Computed values

| crystal | symmetry | case | method | remark | result |
|---|---|---|---|---|---|
| Ac2ZnMnO6 | C2/m, #12 | neutral Mn antisite on the Ac site, 30-atom cell | hybrid DFT (HSE06) | - | theoretical largest gap near E_F 2.478 eV; theoretical E_LUMO − E_HOMO 2.478 eV; M_tot per cell 13 μB; largest local spin magnetic moment μ_spin 3.554 μB |
| potassium neodymium double tungstate | C2/m, #12 | neutral vacant W site (4-fold site), 24-atom cell | TM | doubtful | theoretical largest gap near E_F 1.398 eV |
| Sc2GaAlN4 | Pm | neutral Al interstitial, 32-atom cell | hybrid DFT (HSE06) | - | theoretical largest gap near E_F 2.110 eV; theoretical E_LUMO − E_HOMO 0.000 eV |
| Ga7Te10 | R32 | Zr substituting for Ga (site 1 of 3), 1 in 14 | DFT (r2SCAN) | - | theoretical largest gap near E_F 0.543 eV; theoretical E_LUMO − E_HOMO 0.000 eV |
| Ga6PAs5 | Pm, #6 | substitutional Sn impurity at the Ga site (site 3 of 6), 1 in 12 | hybrid DFT (HSE06) | - | theoretical largest gap near E_F 0.984 eV; theoretical E_LUMO − E_HOMO 0.000 eV |
| ordered Sc0.5Al0.5N | P2/m, #10 | neutral vacant Sc site (site 1 of 2), 24-atom cell | HSEsol | - | theoretical largest gap near E_F 0.974 eV; theoretical E_LUMO − E_HOMO 0.000 eV; M_tot per cell 2.999 μB; largest local spin magnetic moment μ_spin 0.480 μB |
| Ga4AlP2As3 | Imm2 | - | M06-SX | - | theoretical largest gap near E_F 2.120 eV; theoretical E_LUMO − E_HOMO 2.120 eV |
| ordered MoS0.25Se1.5Te0.25 | Pm, #6 | - | HSE06+D3(BJ) | - | theoretical largest gap near E_F 1.197 eV; theoretical E_LUMO − E_HOMO 1.197 eV |